Calculated properties

the aqueous oxidation of the Si-H bond of SiF3-H by H2O2 with F⁻, 3 further explicit waters, etchant at 1 mol/L, its parts already together, multistep oxidation
functional: r²SCAN-D4/SMD//B3LYP-D4
remark: this method missed its lab check; no saddle was found, so a constrained structure stands in for it
free energy of the Si–O bond-forming transition state TS1 relative to the isolated reactants at 25 °C: 19.2 kJ mol⁻¹

oxidation of the Si–H bond in the silicon cluster model SiH(SiH<sub>3</sub>)F–H by aqueous H<sub>2</sub>O<sub>2</sub>, 3 extra explicit H2O, [etchant] = 1 M, multistep oxidation pathway
functional: ωB97M-V/SMD//B3LYP-D4
remark: this method missed its lab check; in ωB97M-V/SMD it lies below a neighboring minimum, so is no barrier from that side
relative Gibbs energy of TS1 (Si-O bond forming and H transfer, 25 °C, separated reactants taken as zero): 36.9 kJ mol⁻¹

P–O bond rupture on acid hydrolysis of PH(O)(OCH<sub>2</sub>CH<sub>3</sub>)-OCH<sub>2</sub>CH<sub>3</sub> with H<sub>3</sub>O⁺ in aqueous medium, 3 additional explicit water molecules, 1 M etchant, associative mechanism
functional: LC-ωPBE-D3(BJ)/SMD//B3LYP-D4
remark: this method missed its lab check; probably too high, as the hydronium must stay beside the bond
ΔG‡(TS1) relative to separated reactants (P–O formation + 2 H transfers, 25 °C): 121.1 kJ mol⁻¹
ΔG(separated reactants → product complex) at 25 °C: 23.1 kJ mol⁻¹

the aqueous cleavage of the Si-Ge bond of SiF3-Ge(GeH3)3 (a cluster model of SiGe) by OH⁻, 3 further explicit waters, etchant at 1 mol/L, associative path
functional: r²SCAN-D4/SMD//B3LYP-D4
remark: this method missed its lab check; no saddle was found, so a constrained structure stands in for it
relative Gibbs energy of TS1 (Si-O bond forming and H transfer, 25 °C, separated reactants taken as zero): 36.0 kJ mol⁻¹